When monoclinic Sc5CCl8 (space group #12) is calculated with r2SCAN meta-GGA, the calculated Eg is 0.00 eV.
We ran r2SCAN meta-GGA on hexagonal Li2CuAs (space group #194) and found that its calculated Eg is 0.00 eV.
We ran r2SCAN meta-GGA on orthorhombic RhAsS (space group #29) and found that its calculated Eg is 1.36 eV. As measured, RhAsS (phase not stated) has a band gap of 1.2 eV.
We ran r2SCAN meta-GGA on tetragonal Nb3P (space group #82) and found that its calculated Eg is 0.00 eV. In experiments on Nb3P (Ti3P type (tP32), P42/n), the band gap is 0 eV (a metal, no gap).
We ran r2SCAN meta-GGA on thortveitite-type Cd2As2O7 (space group C2/m) and found that its calculated Eg is 2.54 eV.
We ran r2SCAN meta-GGA on orthorhombic RuOF3 (space group #19) and found that its calculated Eg is 0.98 eV.
We ran r2SCAN meta-GGA on GdSiO (space group R-3m) and found that its calculated Eg is 0.74 eV.
We ran r2SCAN meta-GGA on monoclinic La2Bi4O9 (space group #5) and found that its calculated Eg is 1.98 eV.
When hexagonal Na6WP4 (space group #186) is calculated with r2SCAN meta-GGA, the calculated Eg is 1.52 eV.
We ran r2SCAN+U on triclinic Ca3CoRhO6 (space group #2) and found that its calculated Eg is 0.34 eV.
When orthorhombic LiSrBS3 (space group #62) is calculated with r2SCAN meta-GGA, the calculated Eg is 2.76 eV.
When triclinic Cu2InAlSe3S (space group #1) is calculated with r2SCAN meta-GGA, the calculated Eg is 0.80 eV.
When Sr2NdBiO6 (space group P21/c) is calculated with r2SCAN meta-GGA (remark: 4f levels left out), the calculated Eg is 2.57 eV.
We ran r2SCAN meta-GGA on Ba2PuN3 (space group Cmcm) and found that its calculated Eg is 0.62 eV.
We ran r2SCAN+U on Na2Ni3(PO4)2(OH)2 (space group C2/m) and found that its calculated Eg is 4.02 eV.
When orthorhombic NH4VO3 (space group #57) is calculated with r2SCAN+rVV10, the calculated Eg is 3.48 eV.